DFT results

adsorbed Ta(NH)F3 on ε-TaN(10-11) (N termination) was studied in rev-vdW-DF2, where its intramolecular N–H bond length of the adsorbed species equals 1.03 Å.